Simulation summary

crystal & case & method & remark & ¹⁴N Fermi contact hyperfine constant [MHz] & axial part b of the ¹⁴N hyperfine interaction (A∥ = a$_{iso}$ + 2b) [MHz] & ¹⁴N nuclear quadrupole coupling constant [MHz] & quadrupole asymmetry parameter & net spin within the atom's Voronoi cell [electrons] & local s-channel spin population (PAW-sphere projection) [electrons] \\
\hline
beta-silicon nitride & Sb$_{\mathrm{Si}}$, charge 0, spin 1/2, about Cs symmetry, nucleus: N with 3 Si at 1.75 Å, 2.92 Å from the atom with the most spin & DFT-HSE06 & this charge is never the stable one & 7.30 & 1.59 & -2.12 & 0.05 & 0.045 & 0.003 \\